Calculations on monoclinic Al3 Ga1 In2 N6 in Cm, No. 8 (-1.5% (001) biaxial strain) with DFT (PBEsol) yield a longest distance from N to its first shell of neighbours of 2.151 Å and a strain normal to the (001) plane of 1.241 %.
With SevenNet-l3i5 (machine-learned potential), we obtain for tetragonal Fe1 Ru1 in P4/mmm, No. 123 (+1% [100] uniaxial strain, lateral dimensions fixed) (remark: without LO-TO splitting) a top optical phonon of 291 cm-1.
With DFT (PBE), we obtain for tetragonal Fe6 Ni1 Pt1 in P4/mmm, No. 123 a density of states within about 0.2 eV of the Fermi level of 0.915 states/eV per atom, a spin polarisation near the Fermi level of -63.87 % and a largest spin moment on one atom of 2.790 μB.
Calculations on trigonal Al2 In1 P3 in P3m1, No. 156 with PET-OMAD-S (machine-learned potential) yield a volume of 22.0 Å³/atom.
Calculations on monoclinic Co1 Se4 V2 in C2/m, No. 12 with LAK yield a density of states within about 0.2 eV of the Fermi level of 0.589 states/eV per atom.
With DFT-LDA, we obtain for hexagonal Nb1 S4 W1 in P-6m2, No. 187 (+0.5% (0001) biaxial strain) a density of states within about 0.2 eV of the Fermi level of 0.418 states/eV per atom, an energy relative to the unstrained cell of 0.695 meV/atom and a mean in-plane stress, positive in tension of 1.396 GPa.
Calculations on monoclinic Fe3 Ni1 P4 in Cm, No. 8 with DFT (PBE) yield a mean distance from the P site to its first shell of neighbours of 2.388 Å.
With MACE-MPA-0 (machine-learned potential), we obtain for tetragonal Co1 Ru1 Si2 in P4/mmm, No. 123 (remark: without LO-TO splitting) a top optical phonon of 391 cm-1.